First-principles data

Within Tersoff (force field), diamond cubic elemental silicon is found to have a Vickers hardness (empirical model) of 8.626 GPa, a longitudinal acoustic velocity (polycrystalline average) of 8.673 km s⁻¹, an isotropic aggregate V$_{S}$ of 4.950 km s⁻¹ and a Debye temperature from elastic constants of 603.3 K. Measurements on it find a microindentation hardness of 1150 kgf/mm², a longitudinal speed of sound of 9.04 km/s, a transverse speed of sound of 5.34 km/s and a Debye temperature of 649 K (0 K, from elastic constants).